DFT-PBEsol gives CeC3O6H3 (R3m) (-1% biaxial strain in the (0001) plane) a magnetization M of 0.08 μB per atom.

HSE06@PBE predicts that rhombohedral Bi2Se3 (R-3m) has a calculated direct band gap of 0.516 eV. In the lab, it shows a band gap of 0.27 eV (tetradymite, 298 K).

r2SCAN+D3(BJ) predicts that zinc-blende AlP has a volume of 20.3 Å³/atom.

Stillinger-Weber (force field) gives CdHg4Se5 (I-4m2) a volume of 28.1 Å³/atom.

MACE-MPA-0 (machine-learned potential) gives the indium gallium aluminum sulfide In2GaAlS6 (R3) (remark: without LO-TO splitting) a highest Γ-point phonon frequency of 331 cm⁻¹.

MACE-MPA-0 (machine-learned potential) predicts that the indium gallium aluminum oxide In2GaAlO6 (P-6m2) (+2% (11-20) biaxial strain, out-of-plane dimension fixed) has an E(ε) − E(0) of 10.39 meV/atom and a mean in-plane stress σ∥ (positive = tensile) of 6.870 GPa.

DFT-PBE predicts that the indium gallium arsenide InGa2As3 (P3m1) (remark: doubtful) has a single-crystal elastic constant C44 of 29.27 GPa, a Hill-averaged Poisson ratio of 0.268, an empirically predicted hardness HV of 4.573 GPa, a longitudinal sound velocity vl (polycrystalline) of 4.305 km/s, a transverse elastic wave velocity in the polycrystal of 2.424 km/s and a Debye temperature from elastic constants of 272.0 K.

DFT-PBEsol gives ilmenite-type CaSnO3 (uniaxial strain ε = -0.5% along [0001]) an average Poisson strain of 0.110 %.